Computed values

Zn2TeSe in P3m1 by MACE-MPA-0 (machine-learned potential) => volume 26.8 Å³ per atom
ScTaN2 in P63/mmc by rev-vdW-DF2 => calculated band gap 0.00 eV
Ti in Fm-3m by PET-OMAD-S (machine-learned potential) => elastic constant C11 87.36 GPa, elastic constant C12 103.5 GPa, elastic constant C44 50.32 GPa
elpasolite Cs2LiYCl6 in Fm-3m, +2% uniaxial strain along [110] by optB88-vdW (remark: doubtful) => hole mass (harmonic mean over directions) 1.582 m_e
SnHfNb2S8 in P3m1 by r²SCAN+D3(BJ)-ATM => density of states within about 0.4 eV of the Fermi level 0.330 states/eV per atom
Ni2AuAg in Pmm2, -3% uniaxial strain along [100] by EAM (force field) => volume 14.3 Å³ per atom
YPtBi in F-43m, +2% uniaxial strain along [111] by PBE => lowest optical phonon at the zone centre (negative if imaginary) 100.8 cm⁻¹
paraelectric lithium metaniobate, -1.5% biaxial strain parallel to (11-20), zero out-of-plane strain by PBEsol => mean distance to the nearest neighbour 1.936 Å, shortest distance from Nb to its first shell of neighbours 1.963 Å, longest distance from Nb to its first shell of neighbours 1.973 Å